First-principles data

| Compound | Symmetry | lab value | Functional | Result |
|---|---|---|---|---|
| scandium titanium carbide ScTi₂C₃ | #139 | - | r2SCAN | mass density 4.48 g cm⁻³; energy above the lowest-energy combination of other phases 144 meV per atom; cohesive energy 6.75 eV atom⁻¹; density of states at the Fermi level 0.32 per eV per atom |
| copper magnesium sulfide Cu₂Mg₃S₄ | #137 | - | r2SCAN | mass density 3.06 g cm⁻³; energy above the lowest-energy combination of other phases 73 meV per atom; cohesive energy 3.87 eV atom⁻¹ |
| Sc2NbWC3H | R3m | - | r2SCAN | mass density 7.37 g cm⁻³; energy above the lowest-energy combination of other phases 3 meV per atom; cohesive energy 6.59 eV atom⁻¹; density of states at the Fermi level 0.24 per eV per atom |
| hafnium silicide Hf₃Si | #86 | - | r2SCAN | mass density 11.82 g cm⁻³; energy above the lowest-energy combination of other phases 39 meV per atom; cohesive energy 6.49 eV atom⁻¹; density of states at the Fermi level 0.78 per eV per atom |
| LaSc₂₆Bi₁₃ intermetallic | #99 | - | r2SCAN+rVV10 | mass density 6.76 g cm⁻³; energy above the lowest-energy combination of other phases 23 meV per atom; cohesive energy 4.33 eV atom⁻¹; density of states at the Fermi level 0.59 per eV per atom |
| MgTaOs₂ intermetallic | #225 | - | r2SCAN | mass density 15.89 g cm⁻³; energy above the lowest-energy combination of other phases 82 meV per atom; cohesive energy 6.71 eV atom⁻¹; density of states at the Fermi level 0.75 per eV per atom |
| TlGaO3 | C2/m | - | r2SCAN+rVV10 | mass density 8.14 g cm⁻³; cohesive energy 4.23 eV atom⁻¹ |
| SrSi4N6 | Cm | - | r2SCAN | mass density 3.65 g cm⁻³; cohesive energy 5.80 eV atom⁻¹ |
| titanium tin nitride Ti₆SnN₃ | #63 | - | r2SCAN | mass density 5.70 g cm⁻³; energy above the lowest-energy combination of other phases 39 meV per atom; cohesive energy 5.91 eV atom⁻¹; density of states at the Fermi level 0.53 per eV per atom |
| delafossite CuAlO2 | R-3m | density = 5.104 g/cm³ (rhombohedral, X-ray) | r2SCAN+U | mass density 5.12 g cm⁻³; energy above the lowest-energy combination of other phases -43 meV per atom |
| WNiP | P-62m | - | PBEsol | mass density 12.55 g cm⁻³; energy above the lowest-energy combination of other phases 2 meV per atom; density of states at the Fermi level 0.78 per eV per atom |
| InGaZr2Te2 | P-4m2 | - | r2SCAN | mass density 7.45 g cm⁻³; energy above the lowest-energy combination of other phases 72 meV per atom; cohesive energy 4.26 eV atom⁻¹; density of states at the Fermi level 0.45 per eV per atom |
| tungsten rhenium carbide W₇ReC₈ | #187 | - | r2SCAN | mass density 15.74 g cm⁻³; energy above the lowest-energy combination of other phases -1 meV per atom; cohesive energy 7.93 eV atom⁻¹; density of states at the Fermi level 0.10 per eV per atom |
| RbBeNbO4 | P31c | - | r2SCAN | mass density 3.66 g cm⁻³; energy above the lowest-energy combination of other phases 63 meV per atom; cohesive energy 5.93 eV atom⁻¹ |
| WTeO6 | R-3 | - | r2SCAN+rVV10 | mass density 7.13 g cm⁻³; energy above the lowest-energy combination of other phases 20 meV per atom; cohesive energy 5.15 eV atom⁻¹ |
| calcium lead titanium oxide Ca₂PbTiO₆ | #14 | - | r2SCAN | mass density 5.80 g cm⁻³; energy above the lowest-energy combination of other phases 34 meV per atom; cohesive energy 5.54 eV atom⁻¹ |
| TaPtBe intermetallic | #62 | - | r2SCAN | mass density 15.83 g cm⁻³; energy above the lowest-energy combination of other phases -6 meV per atom; cohesive energy 6.48 eV atom⁻¹; density of states at the Fermi level 0.63 per eV per atom |
| Mn2Fe3B2 | I41/amd | - | r2SCAN | mass density 7.24 g cm⁻³; energy above the lowest-energy combination of other phases 47 meV per atom; cohesive energy 4.91 eV atom⁻¹; density of states at the Fermi level 0.50 per eV per atom |
| titanium gallium nitride Ti₆Ga₂N | #225 | - | r2SCAN | mass density 5.49 g cm⁻³; cohesive energy 5.03 eV atom⁻¹; density of states at the Fermi level 0.999 per eV per atom |
| Cu2GaAlO4 | P2/m | - | r2SCAN | mass density 5.75 g cm⁻³; energy above the lowest-energy combination of other phases 8 meV per atom; cohesive energy 5.09 eV atom⁻¹ |
| BaCdPF | #129 | - | r2SCAN+rVV10 | mass density 5.64 g cm⁻³; energy above the lowest-energy combination of other phases -18 meV per atom; cohesive energy 4.07 eV atom⁻¹ |
| CuAl2SiBS7 | P31 | - | r2SCAN | mass density 2.51 g cm⁻³; cohesive energy 4.32 eV atom⁻¹ |
| TaRu2Zn | Fm-3m | - | r2SCAN | mass density 12.86 g cm⁻³; energy above the lowest-energy combination of other phases 8 meV per atom; cohesive energy 5.90 eV atom⁻¹; density of states at the Fermi level 0.83 per eV per atom |
| lithium gallium sulfide LiGaS₂ | #122 | LiGaS2 (Pna21): density = 2.94 g/cm³ (calculated X-ray density) | r2SCAN | mass density 2.93 g cm⁻³; cohesive energy 3.77 eV atom⁻¹ |
| ZrCuSn intermetallic | #186 | - | r2SCAN+rVV10 | mass density 8.16 g cm⁻³; energy above the lowest-energy combination of other phases 11 meV per atom; cohesive energy 4.98 eV atom⁻¹; density of states at the Fermi level 0.39 per eV per atom |
| Fe5Co4B2 | I41/amd | - | r2SCAN | mass density 7.91 g cm⁻³; energy above the lowest-energy combination of other phases 34 meV per atom; cohesive energy 5.17 eV atom⁻¹; density of states at the Fermi level 0.39 per eV per atom |
| Hf₄C₃N | #166 | - | r2SCAN | mass density 12.89 g cm⁻³; energy above the lowest-energy combination of other phases 8 meV per atom; cohesive energy 7.98 eV atom⁻¹; density of states at the Fermi level 0.14 per eV per atom |
| Zr₃Ru intermetallic | #123 | - | r2SCAN | mass density 7.73 g cm⁻³; energy above the lowest-energy combination of other phases 43 meV per atom; cohesive energy 6.16 eV atom⁻¹; density of states at the Fermi level 0.87 per eV per atom |
| Hf6NiGe2 | P-62m | - | r2SCAN | mass density 12.42 g cm⁻³; cohesive energy 6.18 eV atom⁻¹; density of states at the Fermi level 0.743 per eV per atom |
| Ti4C3N | R-3m | - | r2SCAN | mass density 5.03 g cm⁻³; energy above the lowest-energy combination of other phases 6 meV per atom; cohesive energy 7.04 eV atom⁻¹; density of states at the Fermi level 0.18 per eV per atom |
| TaIr₆Ga intermetallic | #225 | - | r2SCAN | mass density 20.06 g cm⁻³; energy above the lowest-energy combination of other phases 90 meV per atom; cohesive energy 7.09 eV atom⁻¹; density of states at the Fermi level 0.64 per eV per atom |
| bismuth scandium hafnium oxide BiScHf₂O₈ | #3 | - | PBEsol | mass density 8.28 g cm⁻³ |